Simulation summary

Compound  Symmetry  Functional  Remark  ΔE relative to the C2/m ordered structure (50% unlike pairs) [meV per atom]
ZnMg2O3  #12  PW91  doubtful: it includes the strain energy of another functional's geometry  4.161
Sc2InN3  P-3m1  r2SCAN  -  -9.497